Computed values

We ran optB88-vdW//rev-vdW-DF2 on the reaction Ru(C2H5)Cp(CO)2* → Ru(C2H5)Cp(CO)* + CO* on Ru(10-15) precovered with 8.9 CO per nm² (surface cell area 1.69 nm²) (remark: the same calculation in rev-vdW-DF2 missed its lab check on clean surfaces' barriers; it binds differently on the clean surface) and found that its ΔΔE_TS (covered − clean, each vs. gas phase) is 1.71 eV.

When the reaction Ir(CH2CHCHCH2)(Cp)* + O* → Ir(cyclo[CCHCHCHCH])(CH2CHCHCH2)* + OH* on Ir(111) precovered with 7.4 O per nm² (surface cell area 1.61 nm²) is calculated with optB88-vdW//rev-vdW-DF2 (remark: the same calculation in rev-vdW-DF2 missed its lab check on clean surfaces' barriers; the clean surface's cell may differ in width), the ΔΔE_TS (covered − clean, each vs. gas phase) is 0.54 eV.

We ran RPBE//rev-vdW-DF2 on the dissociation of adsorbed HCOOH to adsorbed HCOO and H on Mo(321) with 1.8 preadsorbed acetylacetonate ligands per nm² (1.67 nm² cell, acac: acetylacetonate) (remark: the layer has a lower arrangement that the search missed; the clean surface's cell may differ in width) and found that its ΔΔE_TS (covered − clean, each vs. gas phase) is -0.07 eV.